Formula	Symmetry	System	Theory	Remark	Result
As1 Mn1 O1 Sc1	P4/nmm, tetragonal	neutral scandium self-interstitial (Sc_i), 32-atom simulation cell	DFT-r2SCAN	doubtful	net spin magnetization integrated over the cell 28.77 μ_B
Ac1 I1 Pt1	-	neutral iodine on the platinum site (I_Pt) in a sheet, 24-atom simulation cell	DFT-HSE06	doubtful	net spin magnetization integrated over the cell 0.500 μ_B; maximum site-projected spin moment 0.018 μ_B